r2SCAN+rVV10//rev-vdW-DF2 run on transfer of one H atom from adsorbed C6H6 to the Cu(111) surface to leave adsorbed cyclo[CCHCHCHCHCH] (remark: the same calculation in rev-vdW-DF2 missed its lab check) finished: intrinsic activation energy of the surface step, from the adsorbed reactant = 1.59 eV, transition-state level on the energy profile, with the gas-phase reactant as zero = 0.78 eV
optB88-vdW//rev-vdW-DF2 run on reaction CH3NCH* → CH3NC* + H* on Ru/Si-terminated CsCl-type RuSi(110) (remark: the same calculation in rev-vdW-DF2 missed its lab check) finished: intrinsic activation energy of the surface step, from the adsorbed reactant = 1.05 eV
optB88-vdW//rev-vdW-DF2 run on CO loss from Mo(CO)6* to give Mo(CO)5* and CO* on Mo(110) with a pre-existing adlayer of 4.6 CO per nm², periodic surface cell of 1.75 square nanometres (remark: the same calculation in rev-vdW-DF2 missed its lab check on clean surfaces' barriers; the barrier may be too high, as the path starts above the reactants' lowest state) finished: intrinsic activation energy of the surface step, from the adsorbed reactant = 0.37 eV, transition-state level on the energy profile, with the gas-phase reactant as zero = -3.87 eV, change in transition-state energy from the clean surface, with both energies relative to the gas = 0.50 eV
optB88-vdW//rev-vdW-DF2 run on bond-breaking step that turns adsorbed CH3CHNCH3 into adsorbed CH3CNCH3 plus hydrogen adatom on Al/Sc-terminated Al3Sc(111) (remark: the same calculation in rev-vdW-DF2 missed its lab check) finished: intrinsic activation energy of the surface step, from the adsorbed reactant = 0.52 eV, transition-state level on the energy profile, with the gas-phase reactant as zero = -1.30 eV
rev-vdW-DF2 run on the reaction PO* → O* + P* on Al-terminated θ-CuAl2(001) (remark: this method missed its lab check; the surface itself rearranges) finished: intrinsic activation energy of the surface step, from the adsorbed reactant = 0.46 eV
rev-vdW-DF2 run on CH3CHCHC(ads) → CH2CHCHC(ads) + H(ads) on the Ni(111) surface (remark: this method missed its lab check) finished: intrinsic activation energy of the surface step, from the adsorbed reactant = 0.42 eV
rev-vdW-DF2 run on BHOC(CF3)(CHC(CF3)(O))* → BOC(CF3)(CHC(CF3)(O))* + H* on Rh(211) (remark: this method missed its lab check) finished: intrinsic activation energy of the surface step, from the adsorbed reactant = 0.10 eV
r2SCAN+rVV10//rev-vdW-DF2 run on transfer of one hydrogen atom from adsorbed AlH(N(CH3)2) to the Al/Rh-terminated RhAl(110) surface (leaving adsorbed Al(N(CH3)2)) (remark: the same calculation in rev-vdW-DF2 missed its lab check) finished: intrinsic activation energy of the surface step, from the adsorbed reactant = 0.04 eV
r2SCAN+rVV10//rev-vdW-DF2 run on reaction Mo(HN(CH3)2)(N(CH3)2)3(NH)* → Mo(N(CH3)2)3(NH)* + HN(CH3)2* on Mo/N-terminated β-Mo2N(001) (remark: the same calculation in rev-vdW-DF2 missed its lab check; the barrier may be too low, as DFT didn't follow the whole path; a much lower path may exist; the saddle is mainly another motion than the bond's breaking) finished: intrinsic activation energy of the surface step, from the adsorbed reactant = 1.96 eV
r2SCAN+rVV10//rev-vdW-DF2 run on the reaction SiF2I* → SiF2* + I* on Si-terminated Mo3Si(110) (remark: the same calculation in rev-vdW-DF2 missed its lab check) finished: intrinsic activation energy of the surface step, from the adsorbed reactant = 0.29 eV
rev-vdW-DF2 run on bond-breaking step that turns adsorbed Al(C2H5)F2 into adsorbed Al(C2H5)F plus fluorine adatom on Al/Ir-terminated IrAl(110) (remark: this method missed its lab check) finished: intrinsic activation energy of the surface step, from the adsorbed reactant = 0.70 eV, transition-state level on the energy profile, with the gas-phase reactant as zero = -1.42 eV
optB88-vdW//rev-vdW-DF2 run on O atom transfer from adsorbed MoO2I2 to the Si-terminated (112) surface of tetragonal MoSi2, leaving MoOI2* (remark: the same calculation in rev-vdW-DF2 missed its lab check; the surface itself rearranges) finished: intrinsic activation energy of the surface step, from the adsorbed reactant = 0.12 eV, transition-state level on the energy profile, with the gas-phase reactant as zero = -3.16 eV